Calculated properties

amorphous InGaZnO$_{4}$, In atom (neighbours O at 2.07, 2.11, 2.19, 2.27, 2.28 and 2.33 Å; nearest metal Zn at 2.99 Å; 6.43 Å from the defect) at an O vacancy holding one H (charge 0; as H on metal; the missing O was bonded to 1 In, 2 Ga and 1 Zn; nearest metals Ga at 1.8 Å, Zn at 2.1 Å, In at 2.3 Å, Ga at 2.4 Å and In at 3.3 Å) / r2SCAN (remark: a learned potential made the glass; it may ionize in a larger cell; this form is never the stable one in HSE06) / s-orbital spin population in the atom's PAW sphere 0.003 electrons / spin-up minus spin-down p occupancy of the atom's PAW sphere 0.000 electrons / d component of the site-projected spin magnetisation (PAW sphere) 0.000 electrons